{"formula": "BaTaO2N (BTON)", "sg": "P4/mmm, tetragonal", "xc": "r²SCAN", "modulus of the tantalum nuclear quadrupole coupling e²Qq/h [MHz]": 3480, "highest NQR transition frequency for Ta [MHz]": 746, "zz component of the O electric-field-gradient tensor in its principal axis system [×10²¹ V/m²]": -3.68, "η of the EFG at O": 0.71, "modulus of the oxygen nuclear quadrupole coupling e²Qq/h [MHz]": 2.28, "highest NQR transition frequency for O [MHz]": 0.632}
{"formula": "Sr2CoO4", "sg": "Cmce, orthorhombic", "xc": "r2SCAN+U", "modulus of the cobalt nuclear quadrupole coupling e²Qq/h [MHz]": 96.6, "highest NQR transition frequency for Co [MHz]": 20.4}
{"formula": "CsInP2S7", "sg": "C2, monoclinic", "xc": "r2SCAN+rVV10", "modulus of the indium nuclear quadrupole coupling e²Qq/h [MHz]": 40.2, "highest NQR transition frequency for In [MHz]": 6.41, "zz component of the P electric-field-gradient tensor in its principal axis system [×10²¹ V/m²]": 3.26, "η of the EFG at P": 0.22}
{"formula": "Sr3V2H2O5", "sg": "Immm, orthorhombic", "xc": "r²SCAN", "modulus of the hydrogen nuclear quadrupole coupling e²Qq/h [MHz]": 0.071, "highest NQR transition frequency for H [MHz]": 0.054}
{"formula": "Ce3MgAlS7", "sg": "P6_3, hexagonal", "xc": "r²SCAN", "modulus of the aluminum nuclear quadrupole coupling e²Qq/h [MHz]": 1.20, "highest NQR transition frequency for Al [MHz]": 0.359}
{"formula": "Ti9InGa2", "sg": "P4/mmm", "xc": "r²SCAN", "modulus of the gallium nuclear quadrupole coupling e²Qq/h [MHz]": 3.26, "highest NQR transition frequency for Ga [MHz]": 1.63}
{"formula": "SrGeSe2", "sg": "Pmc2_1, orthorhombic", "xc": "r2SCAN+rVV10", "modulus of the germanium nuclear quadrupole coupling e²Qq/h [MHz]": 63.6, "highest NQR transition frequency for Ge [MHz]": 10.6}
{"formula": "LiAg2IBr2", "sg": "Cmc2_1, orthorhombic", "xc": "r2SCAN+rVV10", "modulus of the bromine nuclear quadrupole coupling e²Qq/h [MHz]": 58.1, "highest NQR transition frequency for Br [MHz]": 30.0}
{"formula": "MnZrNbO6", "sg": "P4_2nm, tetragonal", "xc": "r2SCAN+U", "modulus of the zirconium nuclear quadrupole coupling e²Qq/h [MHz]": 32.5, "highest NQR transition frequency for Zr [MHz]": 9.63, "zz component of the Nb electric-field-gradient tensor in its principal axis system [×10²¹ V/m²]": -10.3, "η of the EFG at Nb": 0.51, "modulus of the niobium nuclear quadrupole coupling e²Qq/h [MHz]": 79.6, "highest NQR transition frequency for Nb [MHz]": 13.0}
{"formula": "CaNiNpO6", "sg": "C2/c", "xc": "r2SCAN+U", "modulus of the nickel nuclear quadrupole coupling e²Qq/h [MHz]": 16.0, "highest NQR transition frequency for Ni [MHz]": 8.01}
{"formula": "C5H11NO", "sg": "P2_1/c, monoclinic", "xc": "r2SCAN+rVV10", "modulus of the nitrogen nuclear quadrupole coupling e²Qq/h [MHz]": 2.89, "highest NQR transition frequency for N [MHz]": 2.42}
{"formula": "La2Rh4GaSb3", "sg": "P-4m2", "xc": "r²SCAN", "modulus of the gallium nuclear quadrupole coupling e²Qq/h [MHz]": 18.3, "highest NQR transition frequency for Ga [MHz]": 9.15}
{"formula": "C5H5BrCuIN2", "sg": "P2_1/c, monoclinic", "xc": "r2SCAN+rVV10", "modulus of the iodine nuclear quadrupole coupling e²Qq/h [MHz]": 373, "highest NQR transition frequency for I [MHz]": 103, "zz component of the Br electric-field-gradient tensor in its principal axis system [×10²¹ V/m²]": 76.3, "η of the EFG at Br": 0.05, "modulus of the bromine nuclear quadrupole coupling e²Qq/h [MHz]": 570, "highest NQR transition frequency for Br [MHz]": 285}
{"formula": "RbNiNpSe3", "sg": "P2_1/m, monoclinic", "xc": "r2SCAN+rVV10", "modulus of the nickel nuclear quadrupole coupling e²Qq/h [MHz]": 15.3, "highest NQR transition frequency for Ni [MHz]": 8.52}
{"formula": "Ca2ZrPt3Si4", "sg": "P-4m2", "xc": "r²SCAN", "modulus of the zirconium nuclear quadrupole coupling e²Qq/h [MHz]": 13.3, "highest NQR transition frequency for Zr [MHz]": 4.00}
{"formula": "LaGd2Mg3CdIn2", "sg": "Amm2, orthorhombic", "xc": "r²SCAN", "modulus of the gadolinium nuclear quadrupole coupling e²Qq/h [MHz]": 334, "highest NQR transition frequency for Gd [MHz]": 181, "zz component of the Cd electric-field-gradient tensor in its principal axis system [×10²¹ V/m²]": -3.16, "η of the EFG at Cd": 0.15, "zz component of the In electric-field-gradient tensor in its principal axis system [×10²¹ V/m²]": -8.49, "η of the EFG at In": 0.36}
{"formula": "C28H28N4O2S2", "sg": "P-1, triclinic", "xc": "r2SCAN+rVV10", "modulus of the sulfur nuclear quadrupole coupling e²Qq/h [MHz]": 34.2, "highest NQR transition frequency for S [MHz]": 18.7}
{"formula": "ScVPd6", "sg": "P4/mmm, tetragonal", "xc": "r²SCAN", "modulus of the vanadium nuclear quadrupole coupling e²Qq/h [MHz]": 2.29, "highest NQR transition frequency for V [MHz]": 0.492}
{"formula": "Zr2Cu2Ga", "sg": "P4/mbm, tetragonal", "xc": "r²SCAN", "modulus of the copper nuclear quadrupole coupling e²Qq/h [MHz]": 9.38, "highest NQR transition frequency for Cu [MHz]": 5.33, "zz component of the Ga electric-field-gradient tensor in its principal axis system [×10²¹ V/m²]": 3.69, "η of the EFG at Ga": 0.00, "modulus of the gallium nuclear quadrupole coupling e²Qq/h [MHz]": 15.2, "highest NQR transition frequency for Ga [MHz]": 7.62}
{"formula": "CaScZr2N4", "sg": "Imma, orthorhombic", "xc": "r²SCAN", "modulus of the scandium nuclear quadrupole coupling e²Qq/h [MHz]": 4.02, "highest NQR transition frequency for Sc [MHz]": 0.836}
{"formula": "Cu2MnSnTe3S", "sg": "Cm, monoclinic", "xc": "r2SCAN+rVV10", "modulus of the sulfur nuclear quadrupole coupling e²Qq/h [MHz]": 16.2, "highest NQR transition frequency for S [MHz]": 8.11}
{"formula": "Cs2LiTiCl6", "sg": "Immm", "xc": "r2SCAN+U+rVV10", "modulus of the lithium nuclear quadrupole coupling e²Qq/h [MHz]": 0.018, "highest NQR transition frequency for Li [MHz]": 0.009, "zz component of the Ti electric-field-gradient tensor in its principal axis system [×10²¹ V/m²]": 8.86, "η of the EFG at Ti": 0.11, "modulus of the titanium nuclear quadrupole coupling e²Qq/h [MHz]": 52.9, "highest NQR transition frequency for Ti [MHz]": 11.3}
{"formula": "CsNaIn2I4", "sg": "P2/m, monoclinic", "xc": "r2SCAN+rVV10", "modulus of the sodium nuclear quadrupole coupling e²Qq/h [MHz]": 0.364, "highest NQR transition frequency for Na [MHz]": 0.195}
{"formula": "La2CoMnO6 (lanthanum cobalt manganese oxide)", "sg": "R-3, rhombohedral", "xc": "r2SCAN+U", "modulus of the cobalt nuclear quadrupole coupling e²Qq/h [MHz]": 105, "highest NQR transition frequency for Co [MHz]": 22.4, "zz component of the Mn electric-field-gradient tensor in its principal axis system [×10²¹ V/m²]": 0.24, "η of the EFG at Mn": 0.00, "modulus of the manganese nuclear quadrupole coupling e²Qq/h [MHz]": 1.92, "highest NQR transition frequency for Mn [MHz]": 0.576}